[GGA-PBEsol] Mg4ZnCdSe6 (magnesium zinc cadmium selenide) (space group C2): formation energy = -1.0 eV/atom
[HSE] intermetallic La2Rh3Ag (space group R-3m): formation energy = -0.6 eV/atom
[HSE] intermetallic WPd4 (space group I4/m): calculated band gap = 0.0 eV
[PET-OMat-S (machine-learned potential)] AgScS2 (silver scandium sulfide) (space group P3m1) (remark: without LO-TO splitting): highest zone-center phonon = 341 cm-1
[HSE12+SOC] Hf2Ta3Si4 (hafnium tantalum silicide) (space group P21/c): calculated band gap = 0.0 eV
[MACE-MPA-0 (machine-learned potential)] MgZnMo2As4 (space group P-3m1) (remark: doubtful: it relaxed to a cell whose proportions differ from the given one's by over 8%): lowest optical phonon at the zone centre (negative if imaginary) = 46.33 cm⁻¹
[GGA-PBEsol] LuGaB2O6 (space group R-3): formation energy = -2.7 eV/atom
[GGA-PBEsol] Ca3CdS4 (calcium cadmium sulfide) (space group Pmmm): onset of strong absorption (10 per μm) = 3.180 eV, reflectance at 589 nm = 22.52 %, refractive index at 589 nm = 2.806, extinction coefficient at 589 nm = 0.003, refractive index at 193 nm = 2.034, extinction coefficient at 193 nm = 1.906